Simulation summary

Within PBE0-D3(BJ)//ωB97X-D3(BJ), the gas-phase dissociative ionization e⁻ + Ni(dmae)2 → Ni(dmae)⁺ + dmae + 2 e⁻ (dmae: 2-dimethylaminoethoxo) (remark: not checked against measurements) is found to have a thermochemical threshold at 0 K of 10.52 eV. subsurface interstitial C under the Al/Ru-terminated RuAl(110) surface (1.3 C atoms/nm², most stable site up to 2.15 Å deep) was studied in r2SCAN+rVV10 on rescaled rev-vdW-DF2 geometries (remark: the same calculation in rev-vdW-DF2 missed its lab check on pure metals; the slab may have a lower magnetic state), where its ΔE_abs of C vs. gas-phase CH4 − 2 H2 (negative = exothermic) equals 2.11 eV and its energy referenced to carbon adsorbed on the surface equals 0.79 eV. Within HSE, S on O's site next to a vacancy of O in monoclinic HfO2 (P21/c) (on the O site with 3 Hf neighbours at a mean 2.08 Å and the O site with 3 Hf neighbours at a mean 2.08 Å, net spin 1 μB at charge +1 and 0 μB at charge 0, in a metastable form at charge 0) is found to have a configuration coordinate displacement ΔQ for the +1/0 transition of 3.35 amu^½ Å and a largest atomic displacement between the +1 and 0 charge states of 0.15 Å. An In atom (bonded to 5 O; 3.25 Å from the defect) at an O vacancy (charge +2; the missing O was bonded to 3 In and 1 Zn; nearest metals In at 2.3 Å, In at 2.3 Å, In at 2.6 Å, Zn at 2.7 Å and In at 3.3 Å) in indium zinc oxide (amorphous, 2 In per 1 Zn) was studied in r²SCAN (remark: not checked against measurements; a learned potential made the glass; includes a lasting rearrangement of the glass; without the cell's charged background, about 0.2 eV higher per unit of positive charge; with the core hole its sign may differ), where its In 1s XPS binding energy shift (initial-state approximation) referenced to the mean of all In sites in the defect-free film equals -0.08 eV and its initial-state In 1s core-level binding energy shift relative to the same atom in the defect-free structure equals -0.09 eV.